Computed values

We ran PBEsol on LaLiSTe [R-3m] and found that its K_0 is 45 GPa.
When TaMoIr₁₀ [C2/m, monoclinic] is calculated with PET-OMat-S (machine-learned potential), the K_0 is 325 GPa.
When Ni₈Al₃B [P422, tetragonal] is calculated with MACE-MPA-0 (machine-learned potential), the K_0 is 155 GPa.
We ran BEEF-vdW on RbCd₄P₂As [R3̄m, rhombohedral] and found that its K_0 is 36 GPa.
We ran SevenNet-0+D3(BJ) (machine-learned potential) on CsRbAg₂Te₂ [P3̄m1, trigonal] and found that its K_0 is 21 GPa.
We ran MACE-MPA-0 (machine-learned potential) on NaAgSe [Cmme, orthorhombic] (remark: doubtful: it relaxed to a cell whose proportions differ from the given one's by over 8%) and found that its K_0 is 24 GPa.
When AgSn₂Te₃ [Immm, orthorhombic] is calculated with LDA, the K_0 is 59 GPa.
We ran PET-MAD-S 1.6 (machine-learned potential) on Ba₃La [P4/mmm, tetragonal] and found that its K_0 is 10 GPa.
We ran PET-OMAD-S (machine-learned potential) on AgNa₂YCl₆ [R3, rhombohedral] and found that its K_0 is 28 GPa.
When AsP3Te6 [Pm] is calculated with rVV10, the K_0 is 30 GPa.
When In₄AlP₅ [I4̄, tetragonal] is calculated with PET-OMat-S (machine-learned potential), the K_0 is 63 GPa.
When Ta4Cu3 [P6/mmm] is calculated with EAM (force field), the K_0 is 123 GPa.
We ran PBEsol on W₂V₃ [Fmmm, orthorhombic] and found that its K_0 is 243 GPa.
When Ca₄PoTe₃ [Pm3̄m, cubic] is calculated with PET-MAD-S 1.6 (machine-learned potential), the K_0 is 40 GPa.
We ran MACE-MPA-0 (machine-learned potential) on In3GaAl2As6 [P3m1] and found that its K_0 is 58 GPa.
When TiTa₂C₂ [Immm, orthorhombic] is calculated with PBEsol, the K_0 is 232 GPa.
When FeCoSn₂Si₂ [C2, monoclinic] is calculated with PET-OMat-S (machine-learned potential), the K_0 is 124 GPa.
When Zr₂PtIrSi₂ [Pmn2₁, orthorhombic] is calculated with r2SCAN, the K_0 is 207 GPa.
We ran PBEsol on RbSr2TaO5 [Immm] and found that its K_0 is 105 GPa.
When CaPS₃ [R3̄, rhombohedral] is calculated with PET-OMAD-S+D3(BJ) (machine-learned potential), the K_0 is 33 GPa.
We ran BEEF-vdW on SnBeSeTe [P6₃mc, hexagonal] and found that its K_0 is 17 GPa.
We ran HSE12s on ZrIrLiAl [F4̄3m, cubic] and found that its K_0 is 151 GPa.
We ran PBEsol on TiSiO₄ [I4̄, tetragonal] and found that its K_0 is 102 GPa.
We ran PET-MAD-S 1.6+D3(BJ) (machine-learned potential) on LiZn₂AlS₄ [I4̄2m, tetragonal] and found that its K_0 is 63 GPa.